We ran PBEsol on r2SCAN+rVV10 geometries on a short-circuited Pt(111)/wurtzite Al0.67Sc0.33N(0001)/Pt(111) capacitor (8 cation planes thick, ordered alloy with zigzag chains of the rarer cation, fcc Pt strained to fit the film, single domain, with In in place of all the outermost cations at its top interface, polarized away from the top interface) (remark: not checked against measurements; an interface reacted) and found that its out-of-plane electric field in the film (negative if it opposes the polarization) is -2.2 MV/cm. We ran LDA on r2SCAN+rVV10 geometries on a shorted capacitor of polar (Pca21) HfO2 (001) between Co-ended CoSi2(001) electrodes (8 cation planes thick, fluorite-type CoSi2 strained to fit the film, abrupt single-domain model, polarization counted from cubic fluorite) (remark: not checked against measurements; the electrode is strained by up to 5.6%) and found that its out-of-plane electric field in the film (negative if it opposes the polarization) is 8.7 MV/cm. We ran r2SCAN+rVV10 on a shorted FeCAP made of (001)-oriented Pca21 Hf0.5Zr0.5O2 and Mo(110) electrodes (8 cation planes thick, ordered alloy, bcc Mo strained to fit the film, abrupt single-domain model, polarization counted from cubic fluorite, with 1 O removed for each outermost cation at its top interface, polarized away from the top interface) (remark: not checked against measurements) and found that its out-of-plane electric field in the film (negative if it opposes the polarization) is 1.8 MV/cm. We ran LDA on r2SCAN+rVV10 geometries on wurtzite AlN(0001) sandwiched between short-circuited Ru(0001) electrodes (8 cation planes thick, hcp Ru strained to fit the film, abrupt single-domain model, with 1/3 N removed for each outermost cation at its top interface, polarized away from the top interface) (remark: not checked against measurements) and found that its out-of-plane electric field in the film (negative if it opposes the polarization) is 4.4 MV/cm.